{"formula": "nitrogen substituting for oxygen near the interface of amorphous HfO2 on amorphous In3GaZn2O8", "case": "0.5 Å into the amorphous HfO2 from interface 1, at a site bonded to 2 Hf + 1 In + 1 Zn", "xc": "hybrid DFT (HSE06)", "remark": "one site in one model; a metastable level; includes a wider rearrangement of the stack; not converged with the cell's size; this method missed its lab check", "defect level (+4/+3) above E_V of a-In3GaZn2O8 [eV]": 2.17, "E_c − E(+4/+3), amorphous In3GaZn2O8 [eV]": 0.09, "defect level (+4/+3) above E_V of a-HfO2 [eV]": 2.59, "E_c − E(+4/+3), amorphous HfO2 [eV]": 2.96, "defect level (+4/+2) above E_V of a-In3GaZn2O8 [eV]": 1.50, "defect level (+3/+2) above E_V of a-In3GaZn2O8 [eV]": 0.84}
{"formula": "N on O's site near the interface of amorphous Al2O3 on amorphous In3GaZn2O8", "case": "0.1 Å into the amorphous In3GaZn2O8 from interface 1, at a site bonded to 1 Al + 1 Ga + 1 In", "xc": "hybrid DFT (HSE06)", "remark": "one site in one model; one charge is only metastable; the glass itself may hold the carrier; includes a wider rearrangement of the stack; not converged with the cell's size; its depth differs with its charge; this method missed its lab check", "defect level (+2/+1) above E_V of a-In3GaZn2O8 [eV]": 2.51, "E_c − E(+2/+1), amorphous In3GaZn2O8 [eV]": -0.25, "defect level (+2/+1) above E_V of a-Al2O3 [eV]": 2.34, "E_c − E(+2/+1), amorphous Al2O3 [eV]": 3.10}